| crystal | space group | system | functional | remark | result |
|---|---|---|---|---|---|
| C54 TiSi2(001)/Cl/C54 TiSi2(001) stack with an interfacial Cl coverage of 3.4 atoms/nm² | - | stack reads bottom to top, no relative rotation of close-packed rows, lattice constants a < b < c | RPBE | the same calculation in r2SCAN missed its lab check; an idealized interface; the parted faces rebuild | separation energy per unit area at the weakest plane 1.49 J m⁻² |
| prereaction complex for the ligand exchange MoI4(g) + AlH(CH3)2(g) → MoHI3(g) + Al(CH3)2I(g) | - | spin multiplicity 3 | ωB97X-D3(BJ) | - | r(Al–I) for the bond made in the reaction 2.89 angstrom; Al-I MBO (bond formed on reaction) 0.27 |
| the gas-phase dissociative ionization e⁻ + SiMe3(NiPr2) → SiMe3 + NiPr2⁺ (rearranged) + 2 e⁻ | - | - | B2GP-PLYP-D3(BJ)//ωB97X-D3(BJ) | not checked against measurements | thermochemical reaction threshold ΔE(0 K) 8.97 eV |
| surface reaction CH3N(CH3)CHCN(CH3)CH3(ads) + O(ads) → CH3N(CH2)CHCN(CH3)CH3(ads) + OH(ads) on Co(0001) | - | - | rev-vdW-DF2 | - | r(C···H) of the scissile bond in the transition structure 1.46 angstrom; d(H–O) at the transition state for the incipient bond 1.22 angstrom; imaginary frequency of the transition state (magnitude, rigid slab) 1361 1/cm; q_ads(TS), net Bader charge -1.41 e; E_ZPE(TS) − E_ZPE(IS) -0.16 eV |
| polar orthorhombic (Pca21) Hf0.5Zr0.5O2 with Al on 3.12% of the cation sites and Ta on 3.12% of the cation sites | - | mechanically free, single SQS configuration Hf15Zr15AlTaO64, uniform polarization flip, spacer layers turn polar and polar layers turn into spacers | r2SCAN+rVV10 | another path to the same state is lower | transition-state cell volume normalized per cation site 35.38 Å3; calculated band gap (at the transition state) 4.61 eV |
| gaseous RhCl(PF3) | - | - | r2SCAN-D4//ωB97X-D3(BJ) | the singlet is spin-contaminated, so the true gap may be twice this | E(singlet) − E(triplet) 28.0 kJ/mol |
| ring species CH(SiI)CHCHCHCH adsorbed on hexagonal-phase MoSi2(10-11) with Si as the outermost layer | - | - | rev-vdW-DF2 | - | net QTAIM charge on the adsorbate -1.29 e; work function change upon adsorption at one adsorbate per 1.07 nm² -0.52 eV; highest harmonic vibrational frequency of the adsorbate 3111 1/cm |
| gas-phase dissociative ionization e⁻ + TiF4(SMe2) → TiF4 + Me2S⁺ + 2 e⁻ | - | - | r2SCAN-D4//ωB97X-D3(BJ) | not checked against measurements | thermochemical reaction threshold ΔE(0 K) 8.96 eV |
| amorphous indium gallium zinc oxide with an atomic ratio of In:Ga:Zn = 4:2:3 | - | In atom (bonded to 5 O; 2.68 Å from the defect) at an O vacancy (charge +2; the missing O was bonded to 3 In; nearest metals In at 2.3 Å, In at 2.4 Å, In at 2.7 Å, Ga at 3.0 Å and Zn at 3.1 Å) | r²SCAN | such values missed their lab check, which had only other elements; a learned potential made the glass; includes a lasting rearrangement of the glass | ¹¹⁵In quadrupolar coupling constant C_Q 381 MHz; EFG tensor asymmetry 0.61 |
| gas-phase reaction Hf(CH3O)3Cp + Si(NH2)4 → Hf(CH3O)3(NH2) + Si(NH2)3(cyclo[CHCHCHCHCH]) | - | second reactant: a molecular model of an amino group; surface modeled: silicon nitride | PW6B95-D3(BJ)//ωB97X-D3(BJ) | not checked against measurements | molar reaction enthalpy ΔrH at T = 298 K 135.2 kJ/mol |
| amorphous SiO2 with 4.1 OH per nm² | - | reaction O-H* + Mo(PhEt)2 → O-Mo(PhEt)(PhEt·H)* (Mo(PhEt)2 = bis(ethylbenzene)molybdenum) at a full inhibitor layer of (dimethylamino)trimethylsilane (bound by SiMe3(NMe2) + H* → SiC3H9* + C2H7N; 2.8 per nm²), 1.45 nm² cell, gas at 10 Pa | transition-state theory on HSE06-D3(BJ)//r2SCAN+rVV10 | not checked against measurements; a spectator ligand has slipped on or left its metal; an unconfirmed saddle; one patch of a glass that a learned potential made; the product can fall back, so it assumes a further step that takes 1 s; the slab has a lower form; with estimated vibrations | log10 of the site-normalised net rate (s⁻¹) at 150 °C, parallel reactions not considered -48.9; log10 of the site-normalised net rate (s⁻¹) at 250 °C, parallel reactions not considered -42.6; log10 of the site-normalised net rate (s⁻¹) at 350 °C, parallel reactions not considered -38.3 |
| •Si≡SiO2 dangling-bond center close to the interface between SiO2 and (110)-oriented Si0.75Ge0.25 biaxially strained to Si | - | 1.4 Å into the amorphous SiO2 from interface 1, total charge 0, reaction: Si• + H2O → Si-OH + H | HSE | one path at one site in one model; the released atom ends up bonded, not free; an end point may not be fully relaxed; not checked against measurements | final-state energy on the reaction path, measured from the unreacted neutral dangling bond and isolated H2O -0.68 eV |
| wurtzite-type Al0.67Sc0.33N(0001) capacitor with Zr-terminated ZrN(111) electrodes at zero bias | - | single-domain film of 8 cation layers, zigzag-chain ordering of the minority cation, abrupt interfaces, rocksalt ZrN coherently strained to the film | self-consistent HSE06 on r2SCAN+rVV10 geometries | the same calculation in HSE06 missed its lab check; a hybrid is unreliable in the metal | electron barrier height for polarization directed away from the interface 1.20 eV; n-type Schottky barrier with polarisation pointing towards the interface 0.58 eV; Schottky barrier for holes ΦBp (P away from the contact) 2.91 eV; p-type Schottky barrier with polarisation pointing towards the interface 3.53 eV |
| pristine Pt(111) surface | - | etch step SF6(g) → 3 F (each on 1 Pt) + SF3 (near the surface, with no covalent bond to it), where the SF3 is held as a cation (SF6 breaking its S-F bond), surface area of 1.07 nm² per cell | RPBE//r2SCAN+rVV10 | not checked against measurements; a structure isn't fully relaxed; its electronic state is in doubt | Ea from the adsorbed state 1.17 eV; transition state energy with respect to the separated reactants 1.37 eV; transition-state energy relative to the final state, ETS − EFS 0.94 eV; effective activation energy Ea,eff (largest uphill climb from any state to a later one) 1.37 eV |
| α-aluminum(III) oxide | R-3c | H–Si complex (H_{i}–Si_{Al}), charge -1, spin 1/2, about C3 symmetry, nucleus: O with 3 Al at 1.78 to 1.88 Å, 2.6 Å from the atom with the most spin, mean of 3 alike | HSE | - | isotropic part of the ¹⁷O hyperfine tensor -50.0 MHz; ¹⁷O anisotropic HFCC A_aniso (A∥ = A_iso + 2A_aniso) -7.19 MHz; nuclear quadrupole coupling constant of ¹⁷O 2.98 MHz; asymmetry parameter of the electric-field-gradient (EFG) tensor 0.65; atomic spin population (Voronoi partitioning) 0.060 electrons; Ns↑ − Ns↓ in the atom's PAW sphere 0.006 electrons |
| amorphous InGaZnO4 of low density (5.24 g/cm³) | - | Zn atom (neighbours O at 1.88, 1.89, 2.03 and 2.04 Å; nearest metal In at 2.79 Å; 4.38 Å from the defect) at an O vacancy (charge +1; the missing O was bonded to 1 In, 2 Ga and 1 Zn; nearest metals Ga at 1.8 Å, Ga at 1.9 Å, In at 2.7 Å, Zn at 2.9 Å and Zn at 3.7 Å) | LAK on r2SCAN geometries | a learned potential made the glass; this form is never the stable one in HSE06 | Ns↑ − Ns↓ in the atom's PAW sphere 0.002 electrons; atomic p spin population (PAW sphere) 0.002 electrons; l = 2 spin population in the atom's PAW augmentation sphere 0.001 electrons |